Calculated properties

Formula  Symmetry  Case  Method  Computed largest energy gap near the Fermi level [eV]  Computed gap between the highest occupied and lowest unoccupied levels [eV]
SnVHf2S8  P2/m  neutral vacancy on the Hf sublattice, 36-atom cell  r²SCAN+D3(BJ)  0.541  0.050
Cd2Zn5S7  R3m  P substituting for S (site 5 of 7), 1 in 21  DFT (r2SCAN)  1.851  0.000